Task: estimate the HSE06-D3(BJ) on r2SCAN+rVV10 geometries result for one F atom on suspended h-BN monolayer with a four-atom hole around a removed N and its three neighbours, 6 rim dangling bonds each capped by one H (remark: barely checked against measurements).
Answer: binding energy (at its deepest site, against the free atom, positive if bound) 1.63 eV, energy relative to ½ F2 (at its deepest site) -0.87 eV and energy relative to an adatom on the pristine sheet (at its deepest site) -0.54 eV

Q: What does r2SCAN give for Fe on Si's site at the C core of the basal 30° Shockley partial in SiC (space group P63mc) (4H polytype, Burgers vector 1/3⟨1-100⟩, line along ⟨11-20⟩, glide plane (0001), core structure: glide set, with its core atoms paired along the line, one defect per 12.3 Å of line) (remark: not checked against measurements; an electronic state is unsure)?
A: The transition level above the bulk valence band (0/-1, at the core) is 1.20 eV, the transition level above the bulk valence band (+1/0, in the bulk) is 0.52 eV and the transition level above the bulk valence band (0/-1, in the bulk) is 0.84 eV.

Q: What does r2SCAN give for the Nb_Hf substitution in amorphous HfO2 and amorphous SiO2 stacked between TiN(001) electrodes with 1.7 more O atoms per nm² (2.6 Å from the electrode's outer plane at interface 1 (with the amorphous HfO2), at a site bonded to 1 N + 6 O, 8.6×10¹³ per cm²) (remark: one site in one model; not checked against measurements)?
A: The formation energy at the electrode's Fermi level (against bcc Nb and hcp Hf) is 2.88 eV.

Q: What does r2SCAN+rVV10//rev-vdW-DF2 give for the reaction CH3CH(CH3)OH* → CH3C(CH3)OH* + H* on Rh(111) precovered with 6.0 Cl per nm² (1.01 nm² cell) (remark: the same calculation in rev-vdW-DF2 missed its lab check on clean surfaces' barriers; the barrier may be too high, as the path starts above the reactants' lowest state; the barrier may be too low, as DFT didn't follow the whole path; any barrier to entering the layer is left out; the slab's lower magnetic state isn't used)?
A: The energy of the transition state relative to the gas-phase reactant is 0.07 eV.

Task: estimate the PBEsol result for an isolated N adatom on a 1T-HfS2 monolayer (remark: the same calculation in r2SCAN+rVV10 missed its lab check on barriers; the adatom is metastable, as it's lower once it enters or rearranges the surface; it may sink or react before it hops).
Answer: hopping diffusion barrier in the easiest direction 1.307 eV

Q: What does r2SCAN + T-matrix and Boltzmann transport give for Ge-site S in zinc-blende Ge0.5Si0.5 (space group F-43m, No. 216) (ordered approximant, 1×10²⁶ neutral defects/m³) (remark: this method missed its lab check; rough, as its electronic state depends on the k-points; the real, disordered material conducts heat much less well; rough, as a distortion around the defect is nearly unstable; sensitive to a small gap between the defect's levels)?
A: The mean phonon-defect scattering rate from the force-constant change alone (0.5 THz) is 1.9 ns⁻¹, the mean phonon-defect scattering rate from the force-constant change alone (1 THz) is 140 ns⁻¹, the mean phonon-defect scattering rate from the force-constant change alone (1.5 THz) is 310 ns⁻¹, the mean phonon-defect scattering rate from the force-constant change alone (2 THz) is 110 ns⁻¹, the mean phonon-defect scattering rate from the force-constant change alone (3 THz) is 95 ns⁻¹ and the mean phonon-defect scattering rate from the force-constant change alone (4 THz) is 89 ns⁻¹.

Q: What does r2SCAN+rVV10 give for Sb on Pb's site in galena (PbS) (space group Fm-3m)?
A: The distance from the Sb atom to its nearest neighbour, S (charge +1) is 2.54 Å and the displacement of the Sb atom from the lattice site (charge +1) is 0.23 Å.

Q: What does r2SCAN+rVV10 give for the reaction O-Mn(EtCp)* + HCOOH → O-Mn(O2CH)* + EtCpH (co-reactant's ligand exchange; following O-H* + Mn(EtCp)2 → O-Mn(EtCp)* + EtCpH; the grafted Mn is bonded to one O and one OH of the surface) on α-cristobalite SiO2(101) with 4.9 single silanols per nm² (1.63 nm² cell) (remark: this method missed its lab check on barriers)?
A: The activation barrier (from the adsorbed state) is 0.42 eV, the transition-state energy (relative to the separated reactants) is -0.63 eV, the reverse barrier (from the adsorbed products) is 0.72 eV and the overall barrier (largest rise from any state to a later one, desorption included) is 0.93 eV.

Task: estimate the DD-r2SCAN result for Ga-site Rh in gallium monoarsenide (most favourable atomic arrangement for each defect charge) (remark: the spin is unsure).
Answer: relaxation volume (charge 0) -2.3 Å³, slope of the formation energy with tensile biaxial strain in the (001) plane (charge 0, minimum over orientations) -55 meV/%, slope of the formation energy with tensile biaxial strain in the (001) plane (charge 0, maximum over orientations) 46 meV/%, slope of the formation energy with tensile strain under uniaxial stress along [110] (charge 0, minimum over orientations) -27 meV/% and slope of the formation energy with tensile strain under uniaxial stress along [110] (charge 0, maximum over orientations) 23 meV/%

Task: estimate the rev-vdW-DF2 result for the reaction SiH2I2* → SiHI2* + H* on Ru/Si-terminated CsCl-type RuSi(110) with 2.1 trimethylenemethane (tmm) per nm² preadsorbed (0.97 nm² cell, tmm: trimethylenemethane) (remark: this method missed its lab check on clean surfaces' barriers; the surface itself rearranges; the layer rearranges into a higher form than its reference, and a lower one may exist; the barrier may be too low, as DFT didn't follow the whole path; the clean surface's value is doubtful).
Answer: energy of the transition state less that on the clean surface, both relative to the gas 0.38 eV

Task: estimate the r2SCAN on r2SCAN+rVV10 geometries result for a C atom (bonded to 2 H and 2 C; one of 2 alike) of intact adsorbed Ru(EtCp)2 on bare Cu2O(111) (coverage 0.81 per nm²) (remark: another termination may be more stable; the surface is metastable, as it has a lower form).
Answer: Bader charge of C (ground state) 0.08 e, Bader charge of C (with the core hole, counting its charge) -1.06 e and adsorbate's gain of Bader electrons with the core hole (which overstates the charge transfer) 0.14

Task: estimate the PBEsol result for randomly distributed P_Al substitutional defects in scandium trialuminide (space group Pm-3m, No. 221) (4% of Al sites, equivalent to 2.9 per 100 total lattice sites).
Answer: shortest distance from P to the nearest P 3.26 Å, shortest distance from P to the nearest Sc 2.71 Å, shortest distance from P to the nearest Al 2.69 Å, shortest distance from Sc to the nearest Sc 3.63 Å, shortest distance from Sc to the nearest Al 2.78 Å and shortest distance from Al to the nearest Al 2.77 Å